First-principles data

Ti6MnFe14Si7 (R3)
functional: r2SCAN meta-GGA
volume per atom: 11 Å^3/atom

(101)-oriented AgCuHgGeTe4 surface (I-4, tetragonal)
functional: r2SCAN meta-GGA
surface energy σ: 0.3 J m-2